## Mg₂ZrPt₉ (space group P4/mmm), neutral point defect V(Mg), cell size N_atoms = 24
OFR2 results
electronic DOS in a window of about ±0.4 eV centered on the Fermi energy: 0.788 states/eV per atom

## TiCu₂Al (space group P6₃/mmc), point defect Pt(Cu), 1/16 substitution
DFT-PBEsol results
electronic DOS in a window of about ±0.4 eV centered on the Fermi energy: 0.472 states/eV per atom